Simulation summary

r2SCAN+rVV10 gives the C16H12N2ClF(011) surface [P-1, triclinic] a surface energy of 0.13 J/m2.